- amorphous InGaZnO4 cooled from the melt at 270 K/ps, O atom (of those within 4 Å) whose 1s level changes most at an O vacancy (charge 0): LAK with a full core hole on r2SCAN geometries (remark: such values missed their lab check; a learned potential made the glass; some sites may ionize in a larger cell; some sites aren't minima in HSE06; some sites include a lasting rearrangement of the glass) site-to-site variation (1σ) in the O K-edge XAS centroid energy across 32 sites 0.24 eV, normalized first moment of the O K-edge XAS (528 to 548 eV, 1 eV broadening, aligned to the measured ZnO peak), averaged across the 3 sites with bonds to 2 Ga and 1 Zn 538.73 eV, centre of gravity of the oxygen K-edge absorption spectrum over 528–548 eV, with 1 eV broadening and calibration to the measured peak of ZnO, averaged across the 3 sites with 2 In, 1 Ga and 1 Zn as bonded neighbours 538.62 eV, normalized first moment of the O K-edge XAS (528 to 548 eV, 1 eV broadening, aligned to the measured ZnO peak), averaged across the 3 sites with bonds to 2 In and 2 Zn 538.30 eV, centre of gravity of the oxygen K-edge absorption spectrum over 528–548 eV, with 1 eV broadening and calibration to the measured peak of ZnO, averaged across the 4 sites with 3 In as bonded neighbours 538.33 eV, centre of gravity of the oxygen K-edge absorption spectrum over 528–548 eV, with 1 eV broadening and calibration to the measured peak of ZnO, averaged across the 3 sites with 1 In, 1 Ga and 1 Zn as bonded neighbours 538.54 eV